Computed values

DFT-HSE06 predicts that Ni₅ZnAl₂ [Cmmm] has a calculated band gap of 0.00 eV.
evGW0@r2SCAN gives Ca₂AgO₆I [R3] (+1.5% [11̄00] uniaxial strain) a calculated band gap of 3.74 eV.
DFT (LDA) gives As₂S₂Se [R3m] a calculated band gap of 0.46 eV. Measurements on As2S2Se (amorphous) find an optical gap of 1.79 eV (298 K, photon energy where absorption coefficient is about 8 cm-1, optical transmission).
DFT-HSE06 gives AuGaS₂ [I4̄2d] a calculated band gap of 1.00 eV.
RS-DDH predicts that K₂HfCl₂I₄ [C2/m] (-2.4% [001] uniaxial strain) has a calculated band gap of 3.97 eV.
B3PW91 predicts that Ag₃Co₃SeS₅ [Cm] has a calculated band gap of 1.41 eV.
r2SCAN0 gives anti-Ruddlesden-Popper Ca4Sb2O [I4/mmm] a calculated band gap of 2.48 eV.
DFT-r2SCAN gives Si₇C [Pmm2] a calculated band gap of 0.00 eV.
r2SCANh predicts that ordered In₀.₂Ga₀.₈P₀.₄As₀.₆ [R3m] (+1.2% biaxial strain parallel to (0001)) has a calculated band gap of 1.43 eV.
DFT-HSE06 gives ordered CaTiSn₀.₅Si₀.₅O₅ [C2] (+0.75% biaxial strain parallel to (010)) a calculated band gap of 4.35 eV.
optB88-vdW predicts that La₃SbBiAs [C2/c] (0.5 GPa) has a calculated band gap of 0.00 eV.
DFT-PBEsol gives BaZnF₅ [C2/c] a calculated band gap of 0.00 eV.
r2SCAN0 gives Cs4AuHCl2 [P2/m] a calculated band gap of 4.15 eV.
DFT-HSE06 gives TaPdGe₂ [P4/nmm] a calculated band gap of 0.00 eV.
LDA (VWN) predicts that MoAl₂ [Cmcm] has a calculated band gap of 0.00 eV. As measured, MoAl2 (phase not stated) has a band gap of 0 eV (metallic, no gap).
DFT-HSE06 predicts that Y3CoAl3Si2 [P-62m] has a calculated band gap of 0.00 eV.
DFT-HSE06 predicts that AuBi₃O₆ [P2/m] has a calculated band gap of 2.41 eV.
DFT-r2SCAN gives MgCd2Se3 [Cmc21] a calculated band gap of 1.83 eV.
GLLB-SC predicts that KTlSeS [Ima2] has a calculated band gap of 2.45 eV.
TASK predicts that KSrP [F4̄3m] has a calculated band gap of 2.73 eV.
DD-PBE0 gives SeO₂ [Ama2] a calculated band gap of 5.87 eV.
HSEsol predicts that MgZrRh [P4/nmm] has a calculated band gap of 0.00 eV.
MS-B86bl predicts that SrCa5Te6 [C2/m] has a calculated band gap of 1.94 eV.
HSE12s gives ThSiSe [I4/mmm] (shear strain of +1.5% between the [110] and [001] directions) a calculated band gap of 0.00 eV.
HSE03 gives ScTaO₄ [C2/c] (using the YTaO₄ cell parameters) a calculated band gap of 4.91 eV.
DFT-r2SCAN predicts that Cu2Ag2Zn [I4/mmm] (on the lattice of Pd2Ag2Zn) has a calculated band gap of 0.00 eV.
PBEsol+SOC gives VPbO₂ [R3̄m] (-2% [112̄0] uniaxial strain) a calculated band gap of 0.00 eV.
GW (G0W0 from HSE06) gives ordered In₀.₂₅Ga₀.₇₅P [P4̄3m] (using the InGa₃As₄ cell parameters) a calculated band gap of 1.52 eV.
DFT-HSE06 gives MoPb₂ [I4/mcm] a calculated band gap of 0.00 eV.
GLLB-SC predicts that Al₂B₃N₅ [Imm2] (-1% biaxial strain parallel to (001)) has a calculated band gap of 5.38 eV.
SOGGA predicts that Au2Zn3 [P-3m1] has a calculated band gap of 0.00 eV.
GW (G0W0 from HSE06) predicts that fluorite CdF₂ (-1.5% [111] uniaxial strain) has a calculated band gap of 6.47 eV. Experiment gives unstrained CdF2 (Fm-3m) a band gap of 8.0 eV (approximate).